Calculated properties

compound & space group & method & hole mass (harmonic mean over directions) [m_e] \\
\hline
hafnium platinum sulfide HfPt$_2$S$_6$ & P$\bar{3}$1m & MN15-L & 0.741 \\